formula	symmetry	case	method	remark	result
rhombohedral barium titanium oxide	R3m	-1.6% biaxial strain in the (11-20) plane	DFT (PBEsol)	-	strain-induced change in total energy 5.911 meV atom⁻¹; direction-averaged in-plane stress σ_ip (positive for tension) -4.869 GPa
Ag2SiS3	Cc	-3% uniaxial strain along [010], other dimensions held	MS0	-	strain-induced change in total energy 6.232 meV atom⁻¹; σ_uniaxial (tensile > 0) -3.090 GPa
ordered Ga0.75Al0.25P0.5Sb0.5	Cmm2	+3% uniaxial strain along [001]	BLYP	-	strain-induced change in total energy 5.083 meV atom⁻¹; σ_uniaxial (tensile > 0) 2.022 GPa
yttrium dialuminide (YAl2)	P6/mmm	-1% biaxial strain in the (0001) plane	MS-B86bl	doubtful	strain-induced change in total energy 1.880 meV atom⁻¹
TaMoVCrC2	P4mm	-2% uniaxial strain along [110]	PET-OMat-S (machine-learned potential)	-	strain-induced change in total energy 7.779 meV atom⁻¹; σ_uniaxial (tensile > 0) -11.09 GPa
TiAg	Pmma	+1.2% biaxial strain in the (010) plane	PET-OMat-S (machine-learned potential)	-	strain-induced change in total energy 1.429 meV atom⁻¹; direction-averaged in-plane stress σ_ip (positive for tension) 0.604 GPa
MgAg2Al2	C2/m	+1.2% biaxial strain in the (001) plane	EAM (force field)	doubtful: it relaxed to a cell whose proportions differ from the given one's by over 8%	strain-induced change in total energy 1.822 meV atom⁻¹; direction-averaged in-plane stress σ_ip (positive for tension) 1.324 GPa
ordered CuAlSe0.5S1.5	C2	+2% uniaxial strain along [010]	r2SCAN meta-GGA	-	strain-induced change in total energy 1.530 meV atom⁻¹; σ_uniaxial (tensile > 0) 1.301 GPa
MgBeCd4Se2Te4	C2	+1% uniaxial strain along [010]	r2SCAN meta-GGA	-	strain-induced change in total energy 0.269 meV atom⁻¹; σ_uniaxial (tensile > 0) 0.288 GPa
ordered Sc0.25In0.25Al0.5N	R-3m	-1.2% biaxial strain in the (0001) plane	DFT (PBEsol)	-	strain-induced change in total energy 5.229 meV atom⁻¹; direction-averaged in-plane stress σ_ip (positive for tension) -6.780 GPa
2H-carborundum	P63mc	-4.5% uniaxial strain along [0001], other dimensions held	AM05	-	strain-induced change in total energy 37.77 meV atom⁻¹; σ_uniaxial (tensile > 0) -26.37 GPa
PtS	P42/mmc	+2.25% shear strain between [110] and [001]	BLYP	-	strain-induced change in total energy 0.977 meV atom⁻¹; τ_shear 0.686 GPa